First-principles data

Zn3AgKO4 [Cm] | MACE-MPA-0 (machine-learned potential) (remark: without LO-TO splitting) | highest phonon wavenumber at q = 0 (without LO–TO splitting) 522 cm⁻¹
GaScN2 [P4/nmm] | DFT (PBEsol) | G_VRH 138.9 GPa | VRH Young's modulus 341.8 GPa | elastic modulus C11 392.8 GPa | elastic modulus C12 59.16 GPa | elastic modulus C13 158.1 GPa
AlGaNAs [P222_1], under biaxial strain of -2% in the (010) plane | DFT (PBEsol) | V/N 16 Å³ per atom
Ag3Zn [Pm-3m] | PET-OMAD-S (machine-learned potential) | V/N 16 Å³ per atom
Cd3Zn3SeTe5 [P3m1], at 2 GPa | HSE06 hybrid DFT | V/N 30 Å³ per atom
PdRh2Mg6 [P-3m1] | MACE-MPA-0 (machine-learned potential) | G_VRH 32.07 GPa | VRH Young's modulus 83.96 GPa | elastic modulus C11 132.3 GPa | elastic modulus C12 57.54 GPa | elastic modulus C13 36.17 GPa | elastic modulus C33 136.1 GPa
BiAl2AsTe4 [P2/m] | PET-OMat-S (machine-learned potential) | G_VRH 18.96 GPa | VRH Young's modulus 49.85 GPa | maximum phonon frequency at Γ (simulation cell) 204.5 cm⁻¹ | Voigt-Reuss-Hill Poisson ratio ν_VRH 0.315 | vL (polycrystal) 3.340 km s⁻¹ | polycrystalline transverse sound velocity 1.738 km s⁻¹
BaCu2O2 [I41/amd], +2.25% shear strain between [001] and [100] | DFT (PBEsol) (remark: doubtful) | εs 16